According to ωB97M-V//ωB97X-D3(BJ), the gas-phase dissociation of the loosely bound CF3SH⁻ complex into CF2SH⁻ and F (parent molecule: trifluoromethanethiol) (remark: not checked against measurements) has a ΔE of dissociation at 0 K of 4.44 eV.
At the ωB97M-V//ωB97X-D3(BJ) level, the gas-phase dissociation WO2(OH)2⁺ → WO2(OH)⁺ + OH (remark: not checked against measurements) shows a ΔE of dissociation at 0 K of 3.62 eV.
According to ωB97M-V//ωB97X-D3(BJ), the gas-phase dissociation GeH3Me⁺ (in loosely held pieces) → GeH2Me + H⁺ (remark: not checked against measurements) has a ΔE of dissociation at 0 K of 7.40 eV.
At the ωB97M-V//ωB97X-D3(BJ) level, the gas-phase dissociation TeH(iPr)⁻ (in loosely held pieces) → Te(iPr)⁻ + H (remark: not checked against measurements) shows a ΔE of dissociation at 0 K of 1.10 eV.
According to ωB97M-V//ωB97X-D3(BJ), the fragmentation of gaseous AlCl2(NC4H8)⁺ to AlCl(NC4H8)⁺ and a neutral Cl atom (ligand: pyrrolidino) (remark: not checked against measurements) has a ΔE of dissociation at 0 K of 3.95 eV.
At the ωB97M-V//ωB97X-D3(BJ) level, the fragmentation of gaseous WF2Cl2⁺ to WFCl2⁺ and a neutral F atom (remark: not checked against measurements; a ground state's spin is unsure) shows a ΔE of dissociation at 0 K of 5.06 eV.
At the ωB97M-V//ωB97X-D3(BJ) level, FeF2(CO)2⁻(g) → FeF(CO)2⁻(g) + F(g) (remark: not checked against measurements; a ground state's spin is unsure; spin-contaminated) shows a ΔE of dissociation at 0 K of 4.71 eV.
According to ωB97M-V//ωB97X-D3(BJ), the gas-phase dissociation YCl3(NCMe)⁺ → YCl2(NCMe) + Cl⁺ (NCMe: acetonitrile) (remark: not checked against measurements) has a ΔE of dissociation at 0 K of 8.60 eV.
At the ωB97M-V//ωB97X-D3(BJ) level, the gas-phase dissociation Si(CF3)Cl⁺ → SiCl + CF3⁺ (remark: not checked against measurements) shows a ΔE of dissociation at 0 K of 2.44 eV.
At the ωB97M-V//ωB97X-D3(BJ) level, the gas-phase dissociation Te(NMe2)⁻ → Te + NMe2⁻ (remark: not checked against measurements) shows a ΔE of dissociation at 0 K of 2.98 eV.
At the ωB97M-V//ωB97X-D3(BJ) level, the gas-phase dissociation Nb(O)Me⁺ → NbMe⁺ + O (remark: not checked against measurements; unsure, as CCSD(T) disagrees) shows a ΔE of dissociation at 0 K of 6.84 eV.
According to ωB97M-V//ωB97X-D3(BJ), HfCl4⁺ formation via neutral loss of AsH3 from HfCl4(AsH3)⁺ in the gas phase (remark: not checked against measurements) has a ΔE of dissociation at 0 K of 2.14 eV.
According to ωB97M-V//ωB97X-D3(BJ), the gas-phase dissociation triaz⁻ → (CH3)2CHNNN⁻ + iPr (parent molecule: the neutral radical of the 1,3-diisopropyltriazenido ligand) (remark: not checked against measurements) has a ΔE of dissociation at 0 K of 2.48 eV.
At the ωB97M-V//ωB97X-D3(BJ) level, the gas-phase dissociation TeI2⁻ → TeI⁻ + I (remark: not checked against measurements) shows a ΔE of dissociation at 0 K of 1.67 eV.
According to ωB97M-V//ωB97X-D3(BJ), the LaH(OH) + H⁺ dissociation channel of the isolated, rearranged LaH2(OH)⁺ ion (remark: not checked against measurements) has a ΔE of dissociation at 0 K of 10.17 eV.
At the ωB97M-V//ωB97X-D3(BJ) level, ICl⁻(g) → I⁻(g) + Cl(g) (remark: not checked against measurements) shows a ΔE of dissociation at 0 K of 1.60 eV.
At the ωB97M-V//ωB97X-D3(BJ) level, the gas-phase dissociation ZnMe(NiPr2)⁻ → Zn(NiPr2)⁻ + CH3 (remark: not checked against measurements; the ion is at best metastable) shows a ΔE of dissociation at 0 K of 1.55 eV.
At the ωB97M-V//ωB97X-D3(BJ) level, the fragmentation of gaseous MoClBr⁺ to MoBr⁺ and a neutral Cl atom (remark: not checked against measurements) shows a ΔE of dissociation at 0 K of 3.24 eV.
At the ωB97M-V//ωB97X-D3(BJ) level, the reaction TaCl4(NH2)⁺(g) → TaCl3(NH2)(g) + Cl⁺(g) (remark: not checked against measurements) shows a ΔE of dissociation at 0 K of 7.30 eV.
At the ωB97M-V//ωB97X-D3(BJ) level, the gas-phase dissociation CuCl(C2Me2)⁺ → CuCl + MeC≡CMe⁺ (C2Me2: 2-butyne) (remark: not checked against measurements; the double hybrid and the other functionals disagree) shows a ΔE of dissociation at 0 K of 2.02 eV.
At the ωB97M-V//ωB97X-D3(BJ) level, loss of Cl⁻ from gaseous HfCl3I⁻ to give HfCl2I (remark: not checked against measurements) shows a ΔE of dissociation at 0 K of 2.97 eV.
According to ωB97M-V//ωB97X-D3(BJ), the gas-phase dissociation SnHEt⁻ → SnH⁻ + C2H5 (remark: not checked against measurements) has a ΔE of dissociation at 0 K of 1.97 eV.
According to ωB97M-V//ωB97X-D3(BJ), the gas-phase dissociation SiH(OEt)⁺ → SiH + OEt⁺ (rearranged) (remark: not checked against measurements) has a ΔE of dissociation at 0 K of 2.62 eV.
According to ωB97M-V//ωB97X-D3(BJ), the gas-phase dissociation NiCl2(NHMe2)⁺ (in loosely held pieces) → NiCl2⁺ + HNMe2 (remark: not checked against measurements; a ground state's spin is unsure; spin-contaminated) has a ΔE of dissociation at 0 K of 3.46 eV.
At the ωB97M-V//ωB97X-D3(BJ) level, TaCl3(OH)⁻(g) → TaCl2(OH)⁻(g) + Cl(g) (remark: not checked against measurements; spin-contaminated) shows a ΔE of dissociation at 0 K of 4.99 eV.
According to ωB97M-V//ωB97X-D3(BJ), the gas-phase dissociation La(OMe)2⁻ → La(OMe) + OCH3⁻ (remark: not checked against measurements) has a ΔE of dissociation at 0 K of 3.70 eV.
According to ωB97M-V//ωB97X-D3(BJ), the gas-phase dissociation TiCpMe⁺ → TiMe⁺ + Cp (remark: not checked against measurements; unsure, as CCSD(T) disagrees) has a ΔE of dissociation at 0 K of 4.38 eV.
At the ωB97M-V//ωB97X-D3(BJ) level, the gas-phase dissociation NFBr⁻ (in loosely held pieces) → NF + Br⁻ (remark: not checked against measurements) shows a ΔE of dissociation at 0 K of 0.11 eV.
At the ωB97M-V//ωB97X-D3(BJ) level, the gas-phase dissociation 2-C4F8⁺ → CF3CFCF + CF3⁺ (parent molecule: (E)-octafluoro-2-butene) (remark: not checked against measurements) shows a ΔE of dissociation at 0 K of 2.72 eV.
At the ωB97M-V//ωB97X-D3(BJ) level, loss of Cl⁻ from gaseous LaCl2⁻ to give LaCl (remark: not checked against measurements; a ground state's spin is unsure; spin-contaminated) shows a ΔE of dissociation at 0 K of 2.88 eV.
According to ωB97M-V//ωB97X-D3(BJ), the gas-phase dissociation GaMe2(O2CH)⁺ → GaMe(O2CH)⁺ + CH3 (remark: not checked against measurements) has a ΔE of dissociation at 0 K of 0.76 eV.
According to ωB97M-V//ωB97X-D3(BJ), PF3 neutral loss (RhCl(PF3)⁻ → RhCl⁻, gas phase) (remark: not checked against measurements; spin-contaminated) has a ΔE of dissociation at 0 K of 3.16 eV.